Simulation summary

HfO$_{2}$ (111) surface (polar orthorhombic phase, space group Pca2_1, No. 29), polar axis c, with water at a chemical potential of -1.0 eV from a free molecule's energy at 0 K, lowest termination found, mean of both sides, with H⁺ taken off on the polarization's positive face and H⁺ added on its negative one; r2SCAN+rVV10 (remark: not checked against measurements); water coverage: 8.9 H2O per nm²
(11-20) surface of α (corundum, R-3c) Al2O3, with water at a chemical potential of -1.0 eV from a free molecule's energy at 0 K, lowest termination found; r2SCAN+rVV10 (remark: not checked against measurements); water coverage: 11.3 H2O per nm²
ZrO$_{2}$ (001) surface (polar orthorhombic phase, space group Pca2_1, No. 29), polar axis c, with water at a chemical potential of -1.5 eV from a free molecule's energy at 0 K, lowest termination found, mean of both sides, with H⁺ taken off on the polarization's positive face and H⁺ added on its negative one; r2SCAN+rVV10 (remark: not checked against measurements); water coverage: 7.5 H2O per nm²
Hf$_{0.5}$Zr$_{0.5}$O$_{2}$ (011) surface (polar orthorhombic phase, space group Pca2_1, No. 29), polar axis c, with water at a chemical potential of -1.5 eV from a free molecule's energy at 0 K, lowest termination found, mean of both sides, with H⁺ taken off on the polarization's positive face and H⁺ added on its negative one; r2SCAN+rVV10 (remark: not checked against measurements); water coverage: 2.7 H2O per nm²